Simulation summary

CCSD(T)//PBE0-D3(BJ) gives the gas-phase reaction SnMe3(OEt) → SnMe3(OH) + C2H4 (remark: not checked against measurements) a reaction enthalpy change, ΔH_rxn (298 K) of 51.1 kJ/mol.
scalar-relativistic ωB97M-V gives the Al–Xe pair (neutral atoms, isolated) (most stable electronic state found, E = 0 for the dissociated atoms) (remark: not checked against measurements) a V(r = 3.25 Å) of 0.023 eV and a V(r = 3.5 Å) of -0.027 eV.
HSE06 hybrid DFT predicts that Zr-site Fe in monoclinic ZrO2 (charge +1, spin 5/2, about C1 symmetry, nucleus: O with 1 Fe at 2.07 Å and 3 Zr at 2.11 to 2.24 Å, 2.07 Å from the atom with the most spin) has an isotropic part of the ¹⁷O hyperfine tensor of -13.4 MHz, an anisotropic ¹⁷O hyperfine coupling constant b (A∥ = a + 2b) of -3.41 MHz, a nuclear quadrupole coupling constant of ¹⁷O of -1.84 MHz, a η of 0.27, a net unpaired spin inside the atomic Voronoi polyhedron of 0.114 electrons and an atomic s spin population ρs (PAW sphere) of 0.008 electrons.
r²SCAN+rVV10 predicts that wurtzite GaN doped with 16.7% B on the cation sites ((0001) epitaxial film, biaxial strain of +2%, alloy modelled by one Ga40B8N48 SQS, spatially uniform P reversal passing through hexagonal BN-like layers) (remark: not checked against measurements) has a polarization switching barrier of 382.1 meV per formula unit and an energy of the switched state relative to the initial state, with the dopant sites unchanged of 3.9 meV per formula unit.
ωB97X-D3(BJ) predicts that the transition state for gas-phase oxidative addition of HI to Pt(CH2CHCH2)2 to give PtH(CH2CHCH2)2I (on the S = 0 spin surface) has a d(I–H) of the breaking bond of 1.98 Å, an I–H Mayer BO (bond being broken) of 0.44, a length of the forming Pt–I bond of 2.84 Å, a MBO(Pt···I) for the bond being formed of 0.43, a length of the forming Pt–H bond of 1.64 Å and a MBO(Pt···H) for the bond being formed of 0.49.
HSE06-D3(BJ)//r²SCAN+rVV10 gives the ligand transfer O* + Hacac → O-H* + acac*, which hands acac to a top In atom (originally bonded to 5 O) on clean In2O3(111) slab with the bixbyite structure (lateral cell area of 1.78 nm²) (remark: not checked against measurements) a ΔE_ads before reaction (negative if bound) of -1.40 eV, a product energy with respect to the separated reactants of -1.83 eV and a reaction energy (from the separated reactants to the product, in the surface's lowest form found) of -2.15 eV.
DFT (PBEsol) gives a (001) superlattice of perovskite SrTiO3 and LaAlO3 (1 and 1 cation planes in turn, stress-free, space group P4bm, pseudocubic axes a ≤ b, single domain at 0 K and fixed strain) (remark: the same calculation in r2SCAN+rVV10 missed its lab check; omits the quantum motion that keeps real SrTiO3 non-polar) a cross-plane relative permittivity εr between applied fields of ±1 MV/cm of 28.2, a polarization induced by 1 MV/cm (normal to the layers, in the stiffer sense) of 2.40 μC/cm², an energy density stored at 1 MV/cm (normal to the layers, in the stiffer sense) of 1.20 J/cm³, a polarization induced by 1 MV/cm (normal to the layers, in the softer sense) of 2.41 μC/cm² and an energy density stored at 1 MV/cm (normal to the layers, in the softer sense) of 1.21 J/cm³.
HSE06-D3(BJ)//r²SCAN+rVV10 with a ωB97M-V cluster correction gives the reaction PH3(g) → PH2* + H* (dissociative adsorption; PH2 goes to the Ge atom and H to the Sn atom) at the two atoms of one dimer (bare Ge and bare Sn) on otherwise H-terminated Ge(001)-(2×1) (2.56 nm² slab cell) (remark: r2SCAN+rVV10 missed its lab check on barriers) a forward reaction barrier from the adsorbed state of 1.36 eV, a transition state energy with respect to the isolated reactants of 0.34 eV and a barrier for the reverse reaction of 1.80 eV.
transition-state theory on rev-vdW-DF2//r²SCAN+rVV10 predicts that the reaction OH* + SiMe3(NHSiMe3) → hmds* + H2O (SiMe3(NHSiMe3) = hexamethyldisilazane) on amorphous HfO2 with 6.7 OH per 100 Å² of surface (10 Pa gas pressure, 1.19 nm² cell) (remark: this method missed its lab check on sticking probabilities; one patch of a glass that a learned potential made; with estimated vibrations) has a log10(r_net / s⁻¹) per site at 150 °C, competing reactions neglected of -11.2, a log10(r_net / s⁻¹) per site at 250 °C, competing reactions neglected of -9.4, a log10(r_net / s⁻¹) per site at 350 °C, competing reactions neglected of -8.1 and a log10(r_net / s⁻¹) per site at 450 °C, competing reactions neglected of -7.2.
r2SCAN meta-GGA predicts that the asymmetric 37° grain boundary (-4 -3 5)/(-1 0 1) in θ-CuAl2 (remark: a lower structure may exist) has an area-normalized excess volume of 0.06 Å, a shortest aluminum-aluminum distance of 2.62 Å, a shortest Al-Cu contact of 2.43 Å and a shortest copper-copper distance of 2.30 Å.
HSE06 hybrid DFT gives C on Al's site next to a vacancy of Al in alpha-Al2O3 (R-3c) (charge +1, spin 3/2, about C1 symmetry, nucleus: O with 4 Al at 1.87 to 2.01 Å, 6.79 Å from the atom with the most spin) (remark: a state with opposed spins is lower; the ground state is unsure) an isotropic part of the ¹⁷O hyperfine tensor of -8.77 MHz, an anisotropic ¹⁷O hyperfine coupling constant b (A∥ = a + 2b) of -7.64 MHz, a nuclear quadrupole coupling constant of ¹⁷O of 3.20 MHz, a η of 0.62, a net unpaired spin inside the atomic Voronoi polyhedron of 0.130 electrons and an atomic s spin population ρs (PAW sphere) of 0.004 electrons.
PBEsol + Boltzmann transport predicts that Pd/Si-terminated Fe2P-type Pd2Si(0001) with 8.3 O atoms per nm², deposited at random and annealed (mean of 2 samples, cut with its top layer 1.75 Å above the next (Pd/Si) layer, termination variant 1, 145 Å² surface cell) (remark: the same calculation in r2SCAN missed its lab check on pure metals) has a degree of diffuse electron scattering, 1 - p (0 when purely specular) of 0.635 and a resistivity size-effect coefficient per surface, Δρ × t, thick-film limit of 32.90 μΩ cm nm.
r²SCAN on HSE06 geometries gives H at an interstitial site in C-type Y2O3 (charge 0, spin 1/2, about C3 symmetry, nucleus: Y with 6 O at 2.27 to 2.29 Å, 4.38 Å from the atom with the most spin, mean of 3 alike) (remark: this charge is never the stable one) a net unpaired spin inside the atomic Voronoi polyhedron of 0.002 electrons.
HSE06 on r²SCAN geometries predicts that an O atom (bonded to 1 In and 2 Ga; 3.42 Å from the defect) at interstitial H (charge +1; as a hydroxyl; nearest metals Ga at 2.5 Å, In at 2.6 Å, In at 2.8 Å, Zn at 2.8 Å and Ga at 2.8 Å) in amorphous form of InGaZnO4 (remark: such values missed their lab check; a learned potential made the glass; the sign means little, as η is near 1) has a ¹⁷O quadrupole coupling C_Q (eQV_zz/h) of 3.88 MHz.
r²SCAN+rVV10 gives the reaction Ru(PhEt)(Et-chd) → Ru(PhEt)* + Et-chd* (Ru(PhEt)(Et-chd) = (1-ethyl-1,4-cyclohexadiene)(ethylbenzene)ruthenium) at a full inhibitor layer of butanal (bound by butanal → C4H7O* + ½ H2; 5.6 per nm²), less one molecule per cell, on clean TiN (100) facet (lateral cell area: 1.78 nm²) (remark: not checked against measurements; a structure isn't fully relaxed; from a constrained structure, not a true saddle) a TS energy relative to separated reactants of 4.25 eV, a transition-state energy relative to the adsorbed state of 5.01 eV and a TS energy on the inhibited surface relative to that on the uninhibited surface, each at its best site of 4.15 eV.
DFT (PBEsol) gives S substituting for Al at the metastable form of the coincidence interface of Al-terminated θ-CuAl2(001) with N-terminated WC-type TaN(0001) (one solute atom per 1.08 nm², matched at 3:15 surface cells, rotated by 15°, TaN strained by 0.1% and -3.7%) (remark: not checked against measurements; an idealized interface, with no sites tried inside the TaN; the clean interface may be only metastable; a lower structure may exist) a minimum segregation energy over all sites, relative to a substitutional site in bulk CuAl2 (negative if bound) of -1.04 eV.
LAK on r²SCAN geometries predicts that an O atom (bonded to 3 Ga; 3.70 Å from the defect) at an O vacancy (charge +2; the missing O was bonded to 2 Ga and 1 Zn; nearest metals Ga at 1.9 Å, Ga at 2.0 Å, Zn at 2.2 Å, Zn at 3.1 Å and Ga at 3.2 Å) in gallium zinc oxide (amorphous, 1 Ga per 1 Zn) (remark: such values missed their lab check; a learned potential made the glass) has a ¹⁷O quadrupole coupling C_Q (eQV_zz/h) of 5.75 MHz.
r²SCAN with semicore states gives an O atom (bonded to 1 In, 1 Ga and 2 Zn at 1.87 to 2.24 Å) (the lower in coupling of 2 such) in a-In–Ga–Zn–O with cation ratio In:Ga:Zn = 1:3:6 (defect-free, melt-quenched sample 3) (remark: such values missed their lab check; a learned potential made the glass) a ¹⁷O quadrupole coupling C_Q (eQV_zz/h) of -3.48 MHz.
r²SCAN with semicore states predicts that an O atom (bonded to 1 In, 1 Ga and 2 Zn at 1.93 to 2.26 Å) in amorphous In-Ga-Zn oxide (In:Ga:Zn = 1:3:2) (defect-free, quenched sample 2) (remark: such values missed their lab check; a learned potential made the glass) has a ¹⁷O quadrupole coupling C_Q (eQV_zz/h) of -3.35 MHz.
PBE0-D3(BJ)//ωB97X-D3(BJ) gives gaseous HfBr3⁻ (singlet, anion of: hafnium tribromide) an electronic energy of the triplet state with respect to the singlet state of 0.19 eV.
a collision-limit estimate on ωB97M-V//PBE0-D3(BJ) predicts that the gas-phase reaction GaH2Et → GaH2 + Et (remark: not checked against measurements) has an upper bound on log10(k∞/s⁻¹) at 200 °C of -13.8, an upper bound on log10(k∞/s⁻¹) at 300 °C of -8.2 and an upper bound on log10(k∞/s⁻¹) at 400 °C of -4.2.
r²SCAN+rVV10 predicts that the reaction SiH4(g) + Cl* → SiH3* + HCl(g) (exchange with a surface group; the two bonds swap partners) at a surface Ge atom next to Si on Si(001)-(2×1):Cl (2.36 nm² slab cell) (remark: other bonds change too; the saddle covers only a later part of the step) has a zero-point energy correction to the activation energy from the adsorbed state of -0.05 eV and a zero-point correction to ETS, with the separated reactants as the zero of energy of -0.02 eV.
HSE06 on r²SCAN geometries gives an O atom (bonded to 1 In, 1 Ga and 1 Zn; 3.53 Å from the defect) at an O vacancy holding two H (charge +2; as one H on metal and a hydroxyl; the missing O was bonded to 1 In, 2 Ga and 1 Zn; nearest metals Zn at 1.8 Å, In at 2.0 Å, Ga at 2.4 Å, Ga at 2.8 Å and Ga at 3.2 Å) in a-In–Ga–Zn–O with cation ratio In:Ga:Zn = 1:2:1 (remark: such values missed their lab check; a learned potential made the glass; includes a lasting rearrangement of the glass) a ¹⁷O quadrupole coupling C_Q (eQV_zz/h) of 6.02 MHz.
RPBE//r²SCAN+rVV10 predicts that the reaction H2S(g) → SH* + H* (dissociative adsorption) at two bonded surface atoms (bare Ge and bare Ge) on H/Ge(110) surface, H-covered everywhere but the reaction site (1.36 nm² slab cell) (remark: r2SCAN+rVV10 missed its lab check on barriers) has a forward reaction barrier from the adsorbed state of 0.47 eV, a transition state energy with respect to the isolated reactants of 0.37 eV and a barrier for the reverse reaction of 1.39 eV.